Calculated properties

crystal, case, theory, remark, result
amorphous HfO2 with 6.7 F per nm², "reaction [C4H9S]* + Ru(tmm)(CO)3 → [C4H9S]Ru(tmm)(CO)2* + CO (Ru(tmm)(CO)3 = tricarbonyl(trimethylenemethane)ruthenium) at a full inhibitor layer of butanethiol (bound by BuSH + F* → C4H9S* + HF; 4.2 per nm²), less one molecule per cell,, 1.19 nm² cell, gas at 10 Pa", transition-state theory on rev-vdW-DF2//r2SCAN+rVV10, not checked against measurements; an unconfirmed saddle; one patch of a glass that a learned potential made; the slab has a lower form; with estimated vibrations, log10[k(250 °C)/s⁻¹] for the adsorbed precursor state reacting -6.0
amorphous SiO2 with 4.1 OH per nm², "reaction O-H* + Mo(MeCp)(CO)2(NO) → O-Mo(CO)2(NO)* + MeCpH (Mo(MeCp)(CO)2(NO) = dicarbonyl(methylcyclopentadienyl)(nitrosyl)molybdenum) at a full inhibitor layer of (dimethylamino)trimethylsilane (bound by SiMe3(NMe2) + H* → SiC3H9* + C2H7N; 2.8 per nm²), 1.45 nm² cell, gas at 10 Pa", transition-state theory on optB88-vdW//r2SCAN+rVV10, "not checked against measurements; a higher saddle may lie on the way; a structure isn't fully relaxed; from a constrained structure, not a true saddle; one patch of a glass that a learned potential made; the slab has a lower form; with estimated vibrations", log10[k(250 °C)/s⁻¹] for the adsorbed precursor state reacting -21.5
clean Cu(111) surface, "reaction [C6H6N]* + Hf(OiPr)4 → OiPr* + [C6H6N]Hf(OiPr)3 (Hf(OiPr)4 = tetraisopropoxohafnium) at a full inhibitor layer of aniline (bound by aniline → C6H6N* + ½ H2; 5.4 per nm²), cell footprint 1.48 nm², gas pressure set to 10 Pa", transition-state theory on optB88-vdW//r2SCAN+rVV10, "not checked against measurements; a surface atom is drawn up, over an unknown barrier; an inhibitor lifts off the surface, over an unknown barrier; an unconfirmed saddle; with estimated vibrations", log10[k(250 °C)/s⁻¹] for the adsorbed precursor state reacting -1.3
bare W(110), "reaction SiH2I2 → SiH2I* + I* at a full inhibitor layer of butanethiol (bound by BuSH → C4H9S* + ½ H2; 6.1 per nm²), less one molecule per cell,, 1.48 nm² cell, gas at 10 Pa", transition-state theory on rev-vdW-DF2//r2SCAN+rVV10, "not checked against measurements; from a constrained structure, not a true saddle; the inhibitors move aside, over an unknown barrier; the reference layer relaxed to a lower form; the top may be a constrained point on the way into the layer; with estimated vibrations", log10[k(400 °C)/s⁻¹] for the adsorbed precursor state reacting 9.4